Simulation summary

We ran r²SCAN on rutile GeO2 (P42/mnm) with Mo/(Mo+Ge) = 6.25% (2.2×10²¹ cm⁻³) (periodic neutral impurities, r2SCAN lattice of the undoped host, spin-orbit coupling neglected) (remark: not checked against measurements) and found that its calculated mean energy of the lowest majority-spin Mo d level in the gap (above the valence band edge) is 1.04 eV, its calculated bottom of the lowest majority-spin Mo d level in the gap (above the valence band edge) is 0.94 eV, its calculated top of the lowest majority-spin Mo d level in the gap (above the valence band edge) is 1.12 eV, its filling of the lowest majority-spin Mo d level in the gap is 100 % and its share on Mo of the lowest majority-spin Mo d level in the gap is 79 %.
When an O atom (bonded to 3 In and 1 Zn at 2.01 to 2.18 Å) in amorphous phase of In-Ga-Zn-O with 10:1:1 cation stoichiometry (quenched structure 7, no defects) is calculated with r²SCAN (remark: such values missed their lab check; a learned potential made the glass; the sign means little, as η is near 1), the quadrupole coupling C_Q of ¹⁷O is 2.53 MHz and the field-gradient asymmetry η is 0.94.
When Ga on Al's site next to Ge on Al's site in alpha-Al2O3 (space group R-3c) (charge 0, spin 1/2, about C3 symmetry) is calculated with DD-PBE0 on HSE06 geometries (remark: this charge is never the stable one), the net spin on all the Al atoms is 0.01 electrons, the net spin on all the Ga atoms is 0.00 electrons, the net spin on all the Ge atoms is 0.40 electrons and the net spin on all the O atoms is 0.59 electrons.
We ran LAK on r2SCAN geometries on an O atom (bonded to 1 Ga and 2 Zn; 3.19 Å from the defect) at an O vacancy with one H 2.9 Å away (charge -1; as H on metal; the missing O was bonded to 1 Ga and 3 Zn; the metals nearest to the vacant site are Zn at 1.7 Å, Ga at 1.7 Å, Zn at 1.7 Å, Zn at 2.6 Å and Zn at 2.9 Å) in amorphous phase of In-Ga-Zn-O with 1:3:6 cation stoichiometry (remark: such values missed their lab check; a learned potential made the glass; metals trap two of the electrons, and in HSE06 such forms are almost never as stable as charge +1) and found that its quadrupole coupling C_Q of ¹⁷O is 4.11 MHz.
When one Ta adatom on the Al(111) surface biaxially compressed by 1.5% is calculated with r2SCAN+rVV10, the distance to the nearest Al atom (at the easiest hop's saddle) is 2.41 Å, the height above the clean surface's outermost atom (at the easiest hop's saddle) is 1.64 Å and the magnitude of its Hirshfeld spin moment (at the easiest hop's saddle) is 0.97 μB.
When the reaction HCN* → CH* + N* on Si-terminated TaSi2(10-12) precovered with 7.9 Si per nm² (1.53 nm² cell) is calculated with r2SCAN+rVV10//rev-vdW-DF2 (remark: the same calculation in rev-vdW-DF2 missed its lab check on clean surfaces' barriers; the surface itself rearranges), the reverse activation barrier from the separately adsorbed products is 2.11 eV.
When an O atom (bonded to 2 In and 2 Zn at 1.93 to 2.25 Å) in amorphous phase of In-Ga-Zn-O with 2:1:3 cation stoichiometry (quenched structure 6, no defects) is calculated with r²SCAN (remark: such values missed their lab check; a learned potential made the glass; the sign means little, as η is near 1), the quadrupole coupling C_Q of ¹⁷O is -2.37 MHz and the field-gradient asymmetry η is 0.94.
We ran r²SCAN on O diffusion along the coincidence interface of Cu(111) with Ru(0001) (matched at 13:12 surface cells, rotated by 16.1°, Ru strained by -2.7% and -2.7%) (remark: this method missed its lab check; an idealized interface; metastable, as the host can rebuild around the defect) and found that its segregation energy from its most stable site in bulk Cu (negative if bound) is -0.81 eV.
When the elementary step Al(C2H5)2(Cp)* -> Al(C2H5)2* + (Cp)* on the Al/Co-terminated CoAl(110) slab is calculated with optB88-vdW//rev-vdW-DF2 (remark: the same calculation in rev-vdW-DF2 missed its lab check; an adsorbate's ring lies on the surface, and has nearly left its metal; the program warned about an electronic state; no saddle was found on the path), the energy of the proposed path's top above the adsorbed reactant is 0.40 eV.
When an extra molybdenum atom in compacted amorphous SiO2 (defect charge 0, energetically preferred site of each cell, arithmetic mean over cells) is calculated with r²SCAN (remark: the glass is a bond-switching model), the Bader charge of Mo is 1.04 e and the net spin moment is 4 μB.
We ran binary-encounter-Bethe (BEB) theory on G0W0 levels//ωB97X-D3(BJ) on gaseous BMe2(NMe2) (name: (dimethylamino)dimethylborane) (remark: not checked against measurements) and found that its total electron-impact ionization cross section at 70 eV is 17.0 Å², its total electron-impact ionization cross section at 100 eV is 16.4 Å², its total electron-impact ionization cross section at 200 eV is 12.9 Å², its total electron-impact ionization cross section at 500 eV is 7.51 Å² and its total electron-impact ionization cross section at 1000 eV is 4.54 Å².
When a perovskite (BaTiO3)_8 cell with 1 O missing and Mg occupying 1 of the Ti positions (lowest-energy config. found, stress = 0, SG Cm, pseudocubic a ≤ b ≤ c) is calculated with r2SCAN+rVV10 (remark: this method missed its lab check; the cell is polar, so this may be a frozen ferroelectric's response), the soft-mode frequency along a is 129 cm-1, the soft-mode frequency along b is 129 cm-1, the soft-mode frequency along c is 168 cm-1, the soft-mode share of the ionic permittivity along a is 0.15, the soft-mode share of the ionic permittivity along b is 0.15 and the soft-mode share of the ionic permittivity along c is 0.26.
We ran r²SCAN on an O atom (bonded to 4 In; 4.00 Å from the defect) at interstitial H (charge -1; as a hydroxyl; nearest metals In at 2.5 Å, In at 2.7 Å, In at 2.9 Å, In at 2.9 Å and In at 3.1 Å) in amorphous In2O3 (remark: such values missed their lab check; a learned potential made the glass; the structure isn't a minimum in HSE06; it may ionize in a larger cell; metals trap two of the electrons, and in HSE06 such forms are almost never as stable as charge +1) and found that its quadrupole coupling C_Q of ¹⁷O is 2.27 MHz and its field-gradient asymmetry η is 0.38.
We ran PBEsol on HSE06 geometries on the fluorine–fluorine complex (F_O–F_O) in hafnium zirconate (space group No. 7) (polar orthorhombic phase, Hf and Zr in alternate (001) planes, charge -1, spin 1/2, on the O site with 1 Hf and 2 Zr at a mean 2.11 Å and the O site with 1 Hf and 2 Zr at a mean 2.11 Å, about C1 symmetry, nucleus: F with 1 Hf at 2.19 Å, 2 Zr at 2.20 to 2.34 Å and 1 O at 2.49 Å, part of the defect, 2.2 Å from the atom with the most spin) (remark: this charge is never the stable one; in a test radical the isotropic part was over 25% off the all-electron value) and found that its isotropic ¹⁹F hyperfine coupling a is 38.8 MHz and its axial ¹⁹F hyperfine coupling b (A∥ = a + 2b) is 29.7 MHz.
We ran r2SCAN + T-matrix and Boltzmann transport on a boron-on-phosphorus substitution in ZB indium monophosphide (neutral defect with 2 unpaired electrons, concentration 1 × 10²⁰ cm⁻³) (remark: this method missed its lab check; leaves out scattering by the defect's spin or reorientation; rough, as its electronic state depends on the k-points; sensitive to a small gap between the defect's levels) and found that its lattice thermal conductivity at 300 K (free paths limited by boundaries to 20 nm) is 3.30 W/(m K), its lattice thermal conductivity at 300 K (free paths limited by boundaries to 100 nm) is 6.20 W/(m K) and its lattice thermal conductivity at 300 K (free paths limited by boundaries to 1000 nm) is 10.1 W/(m K).
We ran r2SCAN+rVV10 on the ligand transfer F* + AlH(CH3)2 → H* + AlF(CH3)2, which hands H to a top Zr atom (originally bonded to 6 F) on β-phase ZrF4(-111) (1.80 nm² slab cell) (remark: this method missed its lab check on barriers; a higher saddle may lie on the way; a lower path may exist) and found that its activation barrier (from the adsorbed state) is 0.60 eV, its transition-state energy (relative to the separated reactants) is -1.00 eV, its reverse barrier (from the adsorbed products) is 0.22 eV and its overall barrier (largest rise from any state to a later one, desorption included) is 2.15 eV.